Computed values

When Bi2O2(AsO4) (space group P21/c) is calculated with HSE06, the magnitude of the largest O magnetic moment within atomic spheres is 0.41 Bohr magnetons. We ran r²SCAN on tetragonal BaRh2GaAs (space group I4mm, tetragonal) and found that its free-carrier plasma energy without interband screening is 3.08 eV, its lowest of the three principal unscreened plasma energies is 2.65 eV, its lowest plasmon excitation energy is 10.99 eV, its −ε′/ε″ (633 nm) is 0.05, its fraction of incident sunlight absorbed by an opaque specimen is 50 % and its daylight transmittance of a 10 nm film is 34 %. We ran r²SCAN on tetragonal SrCu2GaS4 (space group I-42m, tetragonal) and found that its N(EF) is 0.31 per eV per atom. We ran r²SCAN on trigonal InGaF6 (space group P-31c, trigonal) and found that its electron eff. mass (ab plane) is 0.52 m0 and its electron effective mass along c is 0.47 m0. When orthorhombic HfPd3In2 (space group Cmmm, orthorhombic) is calculated with r²SCAN, the shortest Hf–Pd distance is 2.75 angstrom and the shortest Pd–In distance is 2.81 angstrom. When triclinic CsNp3O9 (space group P-1, triclinic) is calculated with r2SCAN+U, the total magnetic moment per atom is 0.00 μ_B/atom. We ran r2SCAN+rVV10 on monoclinic YAlSe3 (space group Pm, monoclinic) and found that its 44 component of the elastic stiffness tensor in Voigt notation is 19.7 GPa, its 55 component of the elastic stiffness tensor in Voigt notation is 13.5 GPa, its 66 component of the elastic stiffness tensor in Voigt notation is 12.2 GPa, its 15 component of the elastic stiffness tensor in Voigt notation is 4.2 GPa, its 25 component of the elastic stiffness tensor in Voigt notation is 0.0 GPa and its 35 component of the elastic stiffness tensor in Voigt notation is 4.5 GPa. We ran r²SCAN on rhombohedral Li4MgRh3O8 (space group R-3m, rhombohedral) and found that its total magnetic moment per atom is 0.00 μ_B/atom.